First-principles data

## NbPd4 (I4/m, #87)
PET-OMat-S (machine-learned potential) results
bulk modulus K: 185 GPa

## BaLaIn2 (P4/mmm, #123)
PBEsol results
bulk modulus K: 37 GPa

## Bi3Sb2Se (P-3m1, #164)
PET-MAD-S 1.6 (machine-learned potential) results
bulk modulus K: 60 GPa

## LaTaN2S (P4mm, #99)
PBEsol results
bulk modulus K: 113 GPa

## Cd2Zn2Se3Te (Pm, #6)
Stillinger-Weber (force field) results
bulk modulus K: 60 GPa

## SrMgAgSi2 (I-4m2, #119)
PBEsol results
bulk modulus K: 67 GPa

## YCuOTe (P4/nmm, #129)
PET-OMat-S (machine-learned potential) results
bulk modulus K: 73 GPa

## Rb2KNbO4 (I-42m, #121)
PBEsol results
bulk modulus K: 32 GPa

## CsBrI2 (R-3m, #166)
vdW-DF-cx results
bulk modulus K: 12 GPa

## InB3Sb4 (P-4m2, #115)
MACE-MPA-0 (machine-learned potential) results
remark: doubtful: it relaxed to a cell whose proportions differ from the given one's by over 8%
bulk modulus K: 82 GPa

## Y2O2Te (I4/mmm)
PBEsol results
bulk modulus K: 86 GPa

## Zr2AlB6 (R-3m)
BEEF-vdW results
bulk modulus K: 221 GPa

## Mg3TiAg4 (P4/mmm, #123)
PBEsol results
bulk modulus K: 83 GPa

## Ti3In5 (Pmmm, #47)
PBEsol results
bulk modulus K: 95 GPa

## Ga2Al3Sb5 (C2, #5)
r2SCAN results
bulk modulus K: 55 GPa

## B5N4As (I-4, #82)
PET-OMAD-S (machine-learned potential) results
bulk modulus K: 292 GPa

## Cd4SSe2Te (Amm2, #38)
BEEF-vdW results
bulk modulus K: 40 GPa

## Cr2CuRuNi2Ga2 (C222, #21)
PBEsol results
remark: not the ground state
bulk modulus K: 185 GPa

## HfGaSi (Imma)
PBEsol results
bulk modulus K: 126 GPa

## In4Ge2TeS (I-4, #82)
MACE-MPA-0 (machine-learned potential) results
bulk modulus K: 43 GPa

## antiperovskite Sc3AlC (Pm-3m, #221)
PBEsol results
bulk modulus K: 106 GPa

## Mg2YAg (F-43m, #216)
PBEsol results
bulk modulus K: 56 GPa

## InGa3Te2S2 (P3m1)
rVV10 results
bulk modulus K: 29 GPa

## Li6BiSb (Pmmn, #59), SL with (m, n) = (2, 2)
PET-MAD-S 1.6 (machine-learned potential) results
bulk modulus K: 30 GPa